{"formula": "reactant complex of the gas-phase silylation Cu(acac)2 + SiH2Cl2 → Cu(SiHCl2)(acac) + Hacac", "case": "doublet; Hacac: acetylacetone (enol), acac: acetylacetonate", "xc": "PBE0-D3(BJ)//ωB97X-D3(BJ)", "remark": "not checked against measurements", "enthalpy change from the free reactants at 298 K [kJ/mol]": -24.3}
{"formula": "α-GaN", "case": "Be_i-Fe_Ga, in its lowest form at each charge", "xc": "DD-r2SCAN", "remark": "not checked against measurements", "trap level Et − Ev (+1/0) [eV]": 3.35, "pressure coefficient of ε(+1/0) − EV [meV/GPa]": 21, "pressure coefficient of EC − ε(+1/0) [meV/GPa]": 17}
{"formula": "bare Au(111)", "case": "ordered monolayer of the amine C10H6F17N (R-NH2 → RNH2*, R = 1H,1H,2H,2H-perfluorodecyl), 2.29 molecules per nm², 1 per cell", "xc": "r2SCAN+rVV10 on rev-vdW-DF2 geometries", "remark": "not checked against measurements; without the herringbone reconstruction", "average reaction energy per adsorbate (uncoated surface and gas as reference, negative = favourable) [eV]": -1.65, "WF of the uncoated surface [eV]": 5.28}
{"formula": "C", "sg": "Fd-3m", "case": "substitutional O on the C site at the (111) intrinsic stacking fault, charge 0", "xc": "HSE06 on r2SCAN geometries (VASP)", "remark": "not checked against measurements", "E_seg at the site nearest the fault plane, negative for binding [eV]": -1.142}
{"formula": "H–Ge(100)(2×1) with one Ge–H bond per dimer atom", "case": "Zn atom (in C2H5Zn; bonded to C, and to Ge of the surface) of the adsorbed product of the step Ge-H* + ZnEt2 → Ge-ZnEt* + C2H6, coverage 0.78 per nm²", "xc": "HSE06 ΔSCF on r2SCAN+rVV10 geometries", "remark": "not checked against measurements; the product may have lower forms", "core-level Zn 2p3/2 binding-energy shift relative to Zn bonded to 2 C in gaseous ZnEt2 [eV]": -1.31}
{"formula": "rhombohedral LaAlO3", "sg": "R-3c", "case": "point defect Mg_Al, net spin 3 μB at charge +2 and 2 μB at charge +1", "xc": "DD-r2SCAN", "remark": "such values missed their lab check", "Eem for electron capture at q = +2 (vertical, if radiative) [eV]": 4.30, "vertical optical transition energy for hole ionization at q = +2 [eV]": 1.94}
{"formula": "polar Pca2₁ phase of HfO2 with 6.25 cat.% La and compensating vacancies on 1.56% of O sites", "case": "(111) film at -2% biaxial strain, one quasi-random Hf30La2O63 cell, uniform polarization reversal with oxygen crossing the cation planes, through Pbcm", "xc": "DFT-r2SCAN", "remark": "the same calculation in r2SCAN+rVV10 missed its lab check; real films switch at far lower fields", "intrinsic switching field from the maximum slope of the energy path, forward [MV/cm]": 16.5, "intrinsic Ec from the steepest slope of the path (backward) [MV/cm]": 17.1}
{"formula": "Mg substituted at the W position in non-crystalline W36Si14N50", "case": "mean over sites", "xc": "DFT-r2SCAN", "remark": "a learned potential made the glass", "electrons lost by Mg according to Bader charge analysis [e]": 1.68, "volume assigned to magnesium by Bader partitioning of the charge density [Å3]": 5.3, "Mg magnetic moment [μ_B]": 0, "separation of the magnesium atom from its closest neighbor [Å]": 2.03}